At the r²SCAN level, BaAgSi2P3 in P2_1/m shows a crystallographic density Dx of 4.021 g/cm³, a ⟨dNN⟩ of 2.443 Å, an a-axis lattice constant of 4.704 Å, a unit cell dimension b of 10.46 Å, a c lattice constant of 7.001 Å and a lattice angle β of the conventional cell of 109.1 deg. According to evGW0@r2SCAN, CaPbTe2 in R-3m has a calculated band-gap energy of 2.31 eV.